Computed values

According to r²SCAN+D3(BJ), Na2PbSe2 [P-3m1] (remark: doubtful: it includes the strain energy of another functional's geometry) has a ΔH_f of -1.00 eV atom⁻¹.
According to SevenNet-l3i5 (machine-learned potential), Ta2WGe6 [C222] has a ΔH_f of -0.11 eV atom⁻¹.
At the TM level, Ga4NP2Sb [P-4m2] shows a ΔH_f of -0.12 eV atom⁻¹.
According to SCAN+rVV10, YScO3 [P63/mmc] has a ΔH_f of -3.96 eV atom⁻¹.
According to RPA@r²SCAN, AlAsO4 [Cmmm] has a ΔH_f of -2.29 eV atom⁻¹. In the lab, AlAsO4 (P3121) shows a formation enthalpy of -1431.1 kJ/mol (298.15 K).
At the BEEF-vdW level, ScTi2N3 [Immm] (remark: doubtful: it includes the strain energy of another functional's geometry) shows a ΔH_f of -1.72 eV atom⁻¹.
At the r²SCAN+rVV10 level, Ga7P5As2 [R3m] (remark: doubtful: it includes the strain energy of another functional's geometry) shows a ΔH_f of -0.48 eV atom⁻¹.
At the r²SCAN+D4 level, Au8SF6 [R-3] shows a ΔH_f of -0.53 eV atom⁻¹.
At the r²SCAN level, SrAg5 [P6/mmm] shows a ΔH_f of -0.18 eV atom⁻¹.
According to r²SCAN, AgIn2SbTe2 [I-4m2] has a ΔH_f of -0.32 eV atom⁻¹.
According to LDA, CsLaS2O8 [P-3m1] has a ΔH_f of -2.44 eV atom⁻¹.
At the HSE06 level, Ga3Al2As2Sb3 [R3m] shows a ΔH_f of -0.36 eV atom⁻¹.
According to PBEsol, Hf3NbAl2 [P-3m1] has a ΔH_f of -0.29 eV atom⁻¹.
At the r²SCAN level, AgInCl4 [I-4] shows a ΔH_f of -1.08 eV atom⁻¹.
At the r²SCAN+D3(BJ) level, Ba2LaO3F [P4/nmm] shows a ΔH_f of -3.34 eV atom⁻¹.
According to r²SCAN+SOC, Cu6SnWSe7S [R3m] has a ΔH_f of -0.38 eV atom⁻¹.
At the PBEsol level, NiAsS [Pmn21] shows a ΔH_f of -0.41 eV atom⁻¹.
At the BEEF-vdW level, antiperovskite Sc3InN shows a ΔH_f of -1.08 eV atom⁻¹.
At the r²SCAN level, BaPbMo2O8 [I-4] shows a ΔH_f of -2.36 eV atom⁻¹.
According to LDA, ordered AgGaSe0.5S0.5Te [C2] has a ΔH_f of -0.32 eV atom⁻¹.
At the rVV10 level, Sr2MgI6 [C2/m] shows a ΔH_f of -1.82 eV atom⁻¹.
At the r²SCAN level, BaZn3O4 [Cmmm] shows a ΔH_f of -1.70 eV atom⁻¹.
According to MACE-MPA-0 (machine-learned potential), ordered Al0.5Ga1.5NAs [P3m1] has a ΔH_f of -0.18 eV atom⁻¹.
According to PBEsol, BaAsF [Cmcm] has a ΔH_f of -2.37 eV atom⁻¹.